Calculated properties

In the lab, ZrO2 (phase not stated) shows a band gap of 5.8 eV (indirect). RPBE predicts that polar orthorhombic ZrO2 has a calculated band gap of 3.96 eV.
DFT-r2SCAN predicts that a neutral Si vacancy (site 3 of 5) in PbSi5C6 (space group Pm) (24-atom cell) (remark: doubtful: the cell, or its vacuum, may be too small for this result) has a mean outward shift of the defect site's first shell of neighbours of 0.210 Å and a largest shift of a host atom of 0.834 Å.